methylated amorphous SiO2 with 2.8 Si-CH3/nm² and 1.4 OH/nm² (model of SiOCH), acetylacetone (enol) adsorbed, in-plane cell area 1.45 nm², pressure of the gas 10 Pa by transition-state theory on r2SCAN+rVV10 (remark: not checked against measurements; one patch of a glass that a learned potential made; the slab may have a lower form) → lg θeq for molecular adsorption at 250 °C, with no reactions considered -6.1